Calculated properties

Task: estimate the HSE06 result for Nb substituting for Sc in ScAu2Zn (Fm-3m) (25% Nb).
Answer: mean density of states in a window of roughly ±0.4 eV centred on E<sub>F</sub> 0.376 states/eV per atom